First-principles data

[ωB97M-V/SMD//B3LYP-D4 with no outer waters] water-solvated [NbOCl(OH)₂(H₂O)₂] complex, distorted octahedral, S = 0: IAO partial charge of Nb = 1.73 e, IAO partial charge on coordinated Cl = -0.56 e, mean IAO fragment charge per hydroxido ligand = -0.40 e, IAO charge per coordinated H2O (avg.) = 0.14 e, IAO-derived charge on the oxo (=O) ligand = -0.65 e, charge of the most positive hydrogen atom in the intrinsic atomic orbital basis = 0.442 e
[ωB97M-V/SMD//B3LYP-D4 with no outer waters] water-solvated [Nb(SO₄)(OH)₃(H₂O)₂] complex, distorted octahedral, singlet, ligand bound by 1 sulfuryl O; ligand, in any protonation state: sulfate: IAO partial charge of Nb = 1.93 e, intrinsic atomic orbital (IAO) charge of the SO₄ ligand = -1.36 e, IAO charge per coordinated H2O (avg.) = 0.14 e, mean IAO fragment charge per hydroxido ligand = -0.28 e, charge of the most positive hydrogen atom in the intrinsic atomic orbital basis = 0.441 e
[ωB97M-V/SMD//B3LYP-D4 with no outer waters] water-solvated [NbO(C₂O₄)(OH)(H₂O)₂] complex, distorted octahedral, singlet, ligand bound by 2 carboxyl O; ligand, in any protonation state: oxalate: IAO partial charge of Nb = 1.85 e, intrinsic atomic orbital charge on the oxalate ligand = -1.27 e, IAO charge per coordinated H2O (avg.) = 0.20 e, sum of IAO atomic charges over the OH ligand = -0.36 e, IAO-derived charge on the oxo (=O) ligand = -0.62 e, charge of the most positive hydrogen atom in the intrinsic atomic orbital basis = 0.460 e
[ωB97M-V/SMD//B3LYP-D4 with no outer waters] aqueous [NbOF(OH)4]²⁻, octahedral, singlet: IAO partial charge of Nb = 1.81 e, IAO partial charge on coordinated F = -0.74 e, mean IAO fragment charge per hydroxido ligand = -0.56 e, IAO-derived charge on the oxo (=O) ligand = -0.82 e, charge of the most positive hydrogen atom in the intrinsic atomic orbital basis = 0.382 e
[ωB97M-V/SMD//B3LYP-D4 with no outer waters] water-solvated [NbOF₂(OH)(H₂O)₂] complex, distorted octahedral, S = 0: IAO partial charge of Nb = 1.91 e, mean IAO ligand charge ⟨q(F)⟩ = -0.57 e, IAO charge per coordinated H2O (avg.) = 0.15 e, sum of IAO atomic charges over the OH ligand = -0.38 e, IAO-derived charge on the oxo (=O) ligand = -0.68 e, charge of the most positive hydrogen atom in the intrinsic atomic orbital basis = 0.443 e
[ωB97M-V/SMD//B3LYP-D4 with no outer waters] aqueous [NbO(O2)(OH)2(H2O)2]⁻, distorted pentagonal bipyramidal, singlet, ligand bound by 2 O; ligand, in any protonation state: peroxide: IAO partial charge of Nb = 1.73 e, intrinsic atomic orbital (IAO) charge of the O₂ ligand = -1.06 e, IAO charge per coordinated H2O (avg.) = 0.12 e, mean IAO fragment charge per hydroxido ligand = -0.56 e, IAO-derived charge on the oxo (=O) ligand = -0.80 e, charge of the most positive hydrogen atom in the intrinsic atomic orbital basis = 0.430 e
[ωB97M-V/SMD//B3LYP-D4 with no outer waters] water-solvated [NbO(C₅H₇O₂)(OH)₂(H₂O)] complex, distorted octahedral, singlet, ligand bound by 2 carbonyl O; ligand, in any protonation state: acetylacetonate: IAO partial charge of Nb = 1.81 e, intrinsic atomic orbital charge on the acetylacetonate ligand = -0.37 e, mean IAO fragment charge per hydroxido ligand = -0.43 e, intrinsic atomic orbital (IAO) charge of the aqua ligand = 0.11 e, IAO-derived charge on the oxo (=O) ligand = -0.69 e, charge of the most positive hydrogen atom in the intrinsic atomic orbital basis = 0.429 e